Computed values

r2SCAN gives TiNi2Ga on InGaP2(110) a γ$_{int}$ of 0.80 J/m^2.
r2SCAN+rVV10 predicts that 1L-antimonene supported on TiS$_2$ has a work per unit area to rigidly separate the interface of 0.270 J/m^2, a height of the monolayer above the substrate surface of 3.321 angstrom, a contact work function of 5.938 eV and a change in vacuum level upon adsorption of the 2D material of -0.836 eV.
r2SCAN+rVV10 gives monolayer SnS2 on Pt3Sn(111) a work per unit area to rigidly separate the interface of 1.201 J/m^2, a height of the monolayer above the substrate surface of 2.334 angstrom, a contact work function of 5.188 eV and a change in vacuum level upon adsorption of the 2D material of -0.067 eV.
r2SCAN+rVV10 predicts that a SnSe$_2$ (0001) (P$\bar{3}$m1)/Ge$_2$Sb$_2$Te$_5$ (0001) (P$\bar{3}$m1) stack has a work of separation (WoS) of 0.26 J/m^2, a shortest film–substrate distance of 3.62 angstrom and an interface dipole Δ of 0.48 eV.
r2SCAN+rVV10 gives a Cu$_2$ZnGeSe$_4$ (103) (I$\bar{4}$2m)/FeAs$_2$ (010) (Pnnm) stack a work of separation (WoS) of 0.90 J/m^2, a shortest film–substrate distance of 2.34 angstrom and an interface dipole Δ of -0.13 eV.
r2SCAN with HSE06 band edges predicts that a crystalline TaTiC$_2$ electrode on a-ZrO$_2$, interfacial oxygen 7 nm⁻² (remark: a learned potential made the glass; doubtful) has an E$_F$ − E$_v$ at the interface of 4.054 eV.
r2SCAN+rVV10 with HSE06 band edges predicts that AlTaO$_4$ (010) (Pbcn) with a Mo (110) (Im$\bar{3}$m) overlayer (remark: this method failed a lab check: a barrier's change between two metals on one substrate) has an E$_c$ − E$_F$ at the interface of 0.50 eV and an E$_F$ − E$_v$ at the interface of 4.48 eV.
r2SCAN+rVV10 predicts that a Pb$_2$ZrTiO$_6$ (110) (I4mm) [perovskite (100)]/BaZrO$_3$ (100) (Pm$\bar{3}$m) stack has a work of separation (WoS) of 2.84 J/m^2, a shortest film–substrate distance of 1.94 angstrom and an interface dipole Δ of 1.75 eV.